Ce2TeH4 in R-3m / MACE-MPA-0 (machine-learned potential) / bulk modulus B 58 GPa